According to LAK on r2SCAN geometries, an O atom (bonded to 3 Ga at 1.83 to 2.05 Å) in a-Ga2O3 (defect-free, quenched sample 3) (remark: such values missed their lab check; a learned potential made the glass; the sign means little, as η is near 1) has an oxygen-17 quadrupolar coupling C_Q of -2.39 MHz.

At the rev-vdW-DF2//r2SCAN+rVV10 level, the reaction O-H* + Zr(NMe2)4 → O-Zr(NMe2)3* + HNMe2 (first ligand exchange) on hydroxylated α-cristobalite SiO2(101) with 4.9 single silanols per nm² (1.63 nm² cell) (remark: not checked against measurements) shows a precursor-state adsorption energy before reaction (negative = bound) of -0.97 eV, a reaction energy after desorption of the gaseous product, relative to the separated reactants of -1.57 eV, a reaction energy from separated reactants to separated products, best site found of -1.72 eV, an energy change from separated reactants to products still adsorbed on the surface of -2.39 eV and a desorption energy of the gaseous product of 0.82 eV.